First-principles data

body-centered cubic Au by LDA => DOS within ~0.4 eV of E$_{F}$ 0.272 states/eV per atom
Sn2TeS2 (space group C2/m) by rVV10 => DOS within ~0.4 eV of E$_{F}$ 0.462 states/eV per atom, Hill shear modulus 13.41 GPa, Young's modulus (Voigt–Reuss–Hill average) 36.03 GPa, highest Gamma-point phonon wavenumber of the calculated cell 232.1 cm^-1, ν$_{H}$ 0.343, longitudinal wave speed c$_{L}$ in a polycrystal 3.278 km s⁻¹
Au3Ag (space group Pmm2) by AM05 => DOS within ~0.4 eV of E$_{F}$ 0.277 states/eV per atom
MoPd$_{2}$Ir (space group #63) by optB86b-vdW => DOS within ~0.4 eV of E$_{F}$ 0.861 states/eV per atom
Zr$_{6}$In$_{3}$CAs$_{2}$ (space group #8) by optB86b-vdW => DOS within ~0.4 eV of E$_{F}$ 0.519 states/eV per atom
PdAlO2 (space group R-3m) by optB88-vdW => DOS within ~0.4 eV of E$_{F}$ 0.176 states/eV per atom
YbAg2Si2 (space group Fmmm) by optB88-vdW => DOS within ~0.4 eV of E$_{F}$ 0.274 states/eV per atom
Sn$_{3}$Ge$_{5}$ (space group #215) by PBEsol => DOS within ~0.4 eV of E$_{F}$ 0.082 states/eV per atom, highest Gamma-point phonon wavenumber of the calculated cell 241.9 cm^-1, mixing enthalpy (reference states: Ge and Sn, both in space group Fd-3m) 41.25 meV/atom
V$_{2}$Ni (space group #12) by LDA => DOS within ~0.4 eV of E$_{F}$ 1.053 states/eV per atom
Ga$_{4}$Al$_{3}$NSb$_{6}$ (space group #160) by r2SCAN+D3(BJ) => DOS within ~0.4 eV of E$_{F}$ 0.078 states/eV per atom
CsCl-type RhIn by r2SCAN+SOC => DOS within ~0.4 eV of E$_{F}$ 0.490 states/eV per atom
HfPdPtAu (space group #22) by PBEsol => DOS within ~0.4 eV of E$_{F}$ 0.289 states/eV per atom, highest Gamma-point phonon wavenumber of the calculated cell 185.2 cm^-1, HfPd$_{2}$Au–HfPt$_{2}$Au mixing energy (I4/mmm endmembers as reference) -8.278 meV/atom